zinc-blende GeSi in F-43m, Cu on Si's site | HSE06 hybrid DFT (remark: less sure for a partly filled d or f shell; a lower state may be missing; this method missed its lab check) | (0/-) defect level above the top of the valence band: 0.33 eV | (0/-) defect level below the bottom of the conduction band: 0.76 eV
breaking of the Si–N bond of Si(NH<sub>2</sub>)<sub>2</sub>-NH by a water molecule with the aid of H<sub>3</sub>PO<sub>4</sub> in aqueous medium (silicon nitride modeled as the ring cluster Si(NH<sub>2</sub>)<sub>2</sub>NH(SiH<sub>2</sub>NH)), 1 M etchant, 3 more waters treated explicitly, associative channel | ωB97M-V/C-PCM//B3LYP-D4 (remark: this method missed its lab check) | Int3 adduct free energy vs. free reactants (25 °C): -45.7 kJ/mol | Gibbs energy of the fourth transition state relative to the separated reactants (Si-O forms and H transfer, 25 °C): -6.8 kJ/mol | ΔG of adduct intermediate IM4 with respect to the separate reactants at 25 °C: -96.0 kJ/mol | free-energy difference at 25 °C (fifth transition state, with Si–O cleavage, minus separated reactants): 2.8 kJ/mol | G(fifth intermediate, adduct) − G(separated reactants) at 25 °C: -55.8 kJ/mol | ΔG(isolated reactants → TS6) at 25 °C with the Si-N bond breaking in TS6: -49.2 kJ/mol
Si dangling bond (backed by three O) with added NH2 near the interface of SiO2 on Si(001), in the amorphous SiO<sub>2</sub>, 3.1 Å away from interface 1 | r2SCAN meta-GGA (remark: one site in one model; this method missed its lab check) | r(N-H) at charge 0: 1.012 Å | N-H stretch harmonic vibrational frequency in the 0 charge state: 3566 1/cm | fundamental N-H stretch frequency (anharmonic), charge state 0: 3429 1/cm | harmonic N–D stretching frequency, charge state 0: 2606 1/cm | N-D stretch frequency including anharmonicity, defect charge 0: 2532 1/cm
subsurface interstitial F under the Si-terminated C54-TiSi2(111) surface, axes a < b < c, the most weakly bound atom of an adsorbed layer of 4.4 F atoms/nm² (3 per cell), with the others left on the surface, most stable site up to 2.15 Å deep | rev-vdW-DF2 (remark: the clean surface is partly reconstructed) | lowest of the three vibrational frequencies of F (host atoms fixed): 207 1/cm | median of the three fluorine vibration frequencies in the rigid-lattice approximation: 346 1/cm | ν<sub>max</sub>(F) (highest of 3 modes, fixed host): 446 1/cm